Computed values

crystal  symmetry  case  theory  remark  result
HfCe2O6  P-3m1  -  optB86b-vdW  -  directionally averaged hole effective mass (harmonic mean) 1.883 m₀
Cu4AgRu3  P2/m  -  GGA-PBEsol  -  mean bond length between the Ru site and its 12 nearest neighbours 2.646 Å
CdLiLaAs2  P3m1  (0001) plane strained biaxially by -1.5%  HSE06  -  calculated minimum vertical band gap 1.606 eV; directionally averaged hole effective mass (harmonic mean) 0.225 m₀; strain energy per atom 4.204 meV per atom; half-trace of the in-plane stress tensor (compression negative) -1.911 GPa
AuCl3  P21/c  +1% biaxial strain in the (001) plane  rev-vdW-DF2  -  electron effective mass 1.77 m₀
C5H12Se4  I-4  -  rVV10  without LO-TO splitting  maximum zone-center phonon frequency (no LO-TO splitting) 3040 cm^-1
Pd3In2Sn3  R-3m  at 10 GPa  GGA-PBEsol  -  near-Fermi-level density of states (DOS, window half-width ≈ 0.2 eV) 0.365 states/eV per atom
SiTe2 (silicon ditelluride)  I4/mcm  at 1.5 gigapascals  HSE06  -  average volume per atom 25.1 A^3/atom
NbV8  I4/mmm  -  MACE-MPA-0 (machine-learned potential)  -  average volume per atom 13.9 A^3/atom